When InYLiCa (F-43m) is calculated with BEEF-vdW, the C44 is 35.56 GPa, the Poisson's ratio νH in the Hill approximation is 0.221, the speed of sound (longitudinal, polycrystalline) is 4.292 km s⁻¹, the transverse acoustic velocity vT in polycrystalline form is 2.569 km s⁻¹ and the elastic Debye temperature θD is 280.7 K.
We ran SevenNet-l3i5 (machine-learned potential) on Zn6TiMg2 (P6/mmm) and found that its C44 is 15.67 GPa, its Poisson's ratio νH in the Hill approximation is 0.364, its speed of sound (longitudinal, polycrystalline) is 4.119 km s⁻¹, its transverse acoustic velocity vT in polycrystalline form is 1.902 km s⁻¹ and its elastic Debye temperature θD is 251.4 K.
We ran PET-MAD-S 1.6 (machine-learned potential) on Hg4MgSe2Te3 (I-4m2) and found that its C44 is 16.43 GPa, its Poisson's ratio νH in the Hill approximation is 0.376, its speed of sound (longitudinal, polycrystalline) is 2.828 km s⁻¹, its transverse acoustic velocity vT in polycrystalline form is 1.259 km s⁻¹ and its elastic Debye temperature θD is 132.1 K.
We ran PET-OMAD-S (machine-learned potential) on ScHf2Cu3 (P4/mmm) and found that its C44 is 51.87 GPa and its Poisson's ratio νH in the Hill approximation is 0.357.
When Cu2IrMn (I4/mmm) is calculated with SevenNet-0 (machine-learned potential), the C44 is 62.91 GPa and the Poisson's ratio νH in the Hill approximation is 0.353.
When BaNa2S2 (I4/mmm) is calculated with PET-OMat-S (machine-learned potential), the C44 is 2.77 GPa, the Poisson's ratio νH in the Hill approximation is 0.363, the speed of sound (longitudinal, polycrystalline) is 3.912 km s⁻¹, the transverse acoustic velocity vT in polycrystalline form is 1.813 km s⁻¹ and the elastic Debye temperature θD is 207.0 K.
When NiW2 (I4/mcm) is calculated with MACE-MPA-0 (machine-learned potential), the C44 is 94.87 GPa, the Poisson's ratio νH in the Hill approximation is 0.378, the speed of sound (longitudinal, polycrystalline) is 4.566 km s⁻¹, the transverse acoustic velocity vT in polycrystalline form is 2.022 km s⁻¹ and the elastic Debye temperature θD is 281.4 K.
We ran PBEsol on Ag2SrBaAs2 (P-3m1) and found that its C44 is 30.76 GPa, its Poisson's ratio νH in the Hill approximation is 0.240, its speed of sound (longitudinal, polycrystalline) is 3.939 km s⁻¹, its transverse acoustic velocity vT in polycrystalline form is 2.305 km s⁻¹ and its elastic Debye temperature θD is 258.9 K.
When CuZrBa (P4/nmm) is calculated with MACE-MPA-0 (machine-learned potential) (remark: doubtful: it relaxed to a cell whose proportions differ from the given one's by over 8%), the C44 is 22.91 GPa, the Poisson's ratio νH in the Hill approximation is 0.347, the speed of sound (longitudinal, polycrystalline) is 3.038 km s⁻¹, the transverse acoustic velocity vT in polycrystalline form is 1.471 km s⁻¹ and the elastic Debye temperature θD is 159.8 K.
We ran SevenNet-l3i5 (machine-learned potential) on NiV2Si (P4/mmm) (remark: doubtful: the cell is unstable against strain in DFT) and found that its C44 is 93.16 GPa and its Poisson's ratio νH in the Hill approximation is 0.365.
We ran SevenNet-l3i5 (machine-learned potential) on SrZnO2 (R-3m) and found that its C44 is 4.61 GPa and its Poisson's ratio νH in the Hill approximation is 0.387.
We ran MACE-MPA-0 (machine-learned potential) on WNbMoAl (P4mm) and found that its C44 is 55.38 GPa, its Poisson's ratio νH in the Hill approximation is 0.358, its speed of sound (longitudinal, polycrystalline) is 5.302 km s⁻¹, its transverse acoustic velocity vT in polycrystalline form is 2.495 km s⁻¹ and its elastic Debye temperature θD is 330.7 K.
When Zr2PdNi3Al2 (P3m1) is calculated with EAM (force field), the C44 is 29.26 GPa, the Poisson's ratio νH in the Hill approximation is 0.419, the speed of sound (longitudinal, polycrystalline) is 4.602 km s⁻¹, the transverse acoustic velocity vT in polycrystalline form is 1.715 km s⁻¹ and the elastic Debye temperature θD is 229.0 K.
We ran PET-OMat-S (machine-learned potential) on Hf2VC2 (R-3m) and found that its C44 is 34.74 GPa, its Poisson's ratio νH in the Hill approximation is 0.315, its speed of sound (longitudinal, polycrystalline) is 5.084 km s⁻¹, its transverse acoustic velocity vT in polycrystalline form is 2.640 km s⁻¹ and its elastic Debye temperature θD is 371.5 K.
When VRe (Pm-3m) is calculated with PBEsol, the C44 is 135.8 GPa, the Poisson's ratio νH in the Hill approximation is 0.290, the speed of sound (longitudinal, polycrystalline) is 5.922 km s⁻¹, the transverse acoustic velocity vT in polycrystalline form is 3.219 km s⁻¹ and the elastic Debye temperature θD is 448.3 K.
When Ti5Cu3 (P4/mmm) is calculated with MACE-MPA-0 (machine-learned potential), the C44 is 79.45 GPa, the Poisson's ratio νH in the Hill approximation is 0.347, the speed of sound (longitudinal, polycrystalline) is 5.763 km s⁻¹, the transverse acoustic velocity vT in polycrystalline form is 2.789 km s⁻¹ and the elastic Debye temperature θD is 376.8 K.
We ran PET-MAD-S 1.6 (machine-learned potential) on Zn3Mg2STe4 (R3m) and found that its C44 is 14.70 GPa, its Poisson's ratio νH in the Hill approximation is 0.314, its speed of sound (longitudinal, polycrystalline) is 3.872 km s⁻¹, its transverse acoustic velocity vT in polycrystalline form is 2.015 km s⁻¹ and its elastic Debye temperature θD is 219.7 K.
We ran PBEsol on Al2Cd (Fm-3m) and found that its C44 is 15.97 GPa and its Poisson's ratio νH in the Hill approximation is 0.440.
We ran PBEsol on Hg2Mg2SeTe3 (P3m1) and found that its C44 is 9.73 GPa, its Poisson's ratio νH in the Hill approximation is 0.367, its speed of sound (longitudinal, polycrystalline) is 3.096 km s⁻¹, its transverse acoustic velocity vT in polycrystalline form is 1.420 km s⁻¹ and its elastic Debye temperature θD is 149.3 K.
When ZnBaS2O8 (R-3) is calculated with MACE-MPA-0 (machine-learned potential), the C44 is 27.56 GPa, the Poisson's ratio νH in the Hill approximation is 0.266, the speed of sound (longitudinal, polycrystalline) is 4.766 km s⁻¹, the transverse acoustic velocity vT in polycrystalline form is 2.692 km s⁻¹ and the elastic Debye temperature θD is 375.8 K.
We ran LDA on In3Ca (Pm-3m) and found that its C44 is 30.36 GPa, its Poisson's ratio νH in the Hill approximation is 0.265, its speed of sound (longitudinal, polycrystalline) is 3.569 km s⁻¹, its transverse acoustic velocity vT in polycrystalline form is 2.017 km s⁻¹ and its elastic Debye temperature θD is 231.8 K.
We ran SevenNet-0 (machine-learned potential) on HfSiC2 (R3m) (remark: doubtful: the cell is unstable against strain in DFT) and found that its C44 is 41.27 GPa, its Poisson's ratio νH in the Hill approximation is 0.345, its speed of sound (longitudinal, polycrystalline) is 6.044 km s⁻¹, its transverse acoustic velocity vT in polycrystalline form is 2.937 km s⁻¹ and its elastic Debye temperature θD is 418.4 K.
When NiRh (P4/mmm) is calculated with PET-OMAD-S (machine-learned potential), the C44 is 155.8 GPa, the Poisson's ratio νH in the Hill approximation is 0.301, the speed of sound (longitudinal, polycrystalline) is 6.079 km s⁻¹, the transverse acoustic velocity vT in polycrystalline form is 3.242 km s⁻¹ and the elastic Debye temperature θD is 471.2 K.
We ran PET-OMAD-S (machine-learned potential) on ZnMgSi (P-62m) and found that its C44 is 26.23 GPa, its Poisson's ratio νH in the Hill approximation is 0.313, its speed of sound (longitudinal, polycrystalline) is 5.337 km s⁻¹, its transverse acoustic velocity vT in polycrystalline form is 2.784 km s⁻¹ and its elastic Debye temperature θD is 364.4 K.
When CoFe4Cr (F-43m) is calculated with PBEsol (remark: doubtful), the C44 is 149.0 GPa, the largest on-site spin moment is 2.064 μ_B, the Poisson's ratio νH in the Hill approximation is 0.228, the speed of sound (longitudinal, polycrystalline) is 6.610 km s⁻¹, the transverse acoustic velocity vT in polycrystalline form is 3.925 km s⁻¹ and the elastic Debye temperature θD is 581.2 K.
When ScNaS2 (R3m) is calculated with PET-OMat-S (machine-learned potential), the C44 is 13.68 GPa, the Poisson's ratio νH in the Hill approximation is 0.290, the speed of sound (longitudinal, polycrystalline) is 5.665 km s⁻¹, the transverse acoustic velocity vT in polycrystalline form is 3.083 km s⁻¹ and the elastic Debye temperature θD is 372.6 K.
We ran PET-OMat-S (machine-learned potential) on AlNi2Fe2 (R-3m) and found that its C44 is 50.71 GPa, its Poisson's ratio νH in the Hill approximation is 0.378, its speed of sound (longitudinal, polycrystalline) is 5.651 km s⁻¹, its transverse acoustic velocity vT in polycrystalline form is 2.501 km s⁻¹ and its elastic Debye temperature θD is 370.6 K.
When Al2In3AsSb4 (R3m) is calculated with PET-OMat-S (machine-learned potential), the C44 is 19.32 GPa, the Poisson's ratio νH in the Hill approximation is 0.289, the empirical Vickers hardness estimate is 3.232 GPa, the speed of sound (longitudinal, polycrystalline) is 3.837 km s⁻¹, the transverse acoustic velocity vT in polycrystalline form is 2.089 km s⁻¹ and the elastic Debye temperature θD is 217.3 K.
We ran PET-OMAD-S (machine-learned potential) on GaAl2Zr (I4/mmm) and found that its C44 is 75.98 GPa, its Poisson's ratio νH in the Hill approximation is 0.201, its speed of sound (longitudinal, polycrystalline) is 6.203 km s⁻¹, its transverse acoustic velocity vT in polycrystalline form is 3.796 km s⁻¹ and its elastic Debye temperature θD is 483.3 K.
When InRh4ZrMg2 (P4/mmm) is calculated with PBEsol, the C44 is 85.79 GPa, the Poisson's ratio νH in the Hill approximation is 0.296, the speed of sound (longitudinal, polycrystalline) is 5.424 km s⁻¹, the transverse acoustic velocity vT in polycrystalline form is 2.917 km s⁻¹ and the elastic Debye temperature θD is 388.2 K.
When In3P2As (I-4m2) is calculated with GFN1-xTB (tight binding), the C44 is 26.13 GPa, the Poisson's ratio νH in the Hill approximation is 0.349, the empirical Vickers hardness estimate is 3.150 GPa, the speed of sound (longitudinal, polycrystalline) is 4.277 km s⁻¹, the transverse acoustic velocity vT in polycrystalline form is 2.058 km s⁻¹ and the elastic Debye temperature θD is 229.5 K.
When Ge4Sn (R3m) is calculated with MACE-MPA-0 (machine-learned potential), the C44 is 26.17 GPa, the Poisson's ratio νH in the Hill approximation is 0.299, the empirical Vickers hardness estimate is 4.427 GPa, the speed of sound (longitudinal, polycrystalline) is 4.387 km s⁻¹, the transverse acoustic velocity vT in polycrystalline form is 2.350 km s⁻¹ and the elastic Debye temperature θD is 265.1 K.